Simulation summary

RPA, on RPBE's structures predicts that the Co3FeB4(111) surface in Pm, No. 6 (sites: 1) has a hydrogen adsorption energy in the random phase approximation of -0.32 eV, a RPA adsorption energy of CO of -0.99 eV and a RPA adsorption energy of H relative to that of CO of 0.67 eV.